Calculations on a-Si–Sb–S (11 at.% Si, 9 at.% Sb and 80 at.% S) with a learned potential (remark: the network and its density may be an artifact of the potential) yield a mean coordination of 2.316.
With r²SCAN, we obtain for ordered In0.5Ga0.5 (C2/m) an energy above hull of 73 meV/atom.